1. diamond cubic Si [Fd-3m], Mn on Si's site, charge -2, spin 5/2, about Td symmetry, nucleus: Si with 4 Si at 2.34 to 2.36 Å, 5.96 Å from the atom with the most spin, mean of 12 alike: HSE06 Voronoi spin population of the atom 0.009 electrons, integrated s spin density inside the atomic PAW sphere 0.001 electrons, p-projected spin magnetization within the atom's PAW sphere 0.003 electrons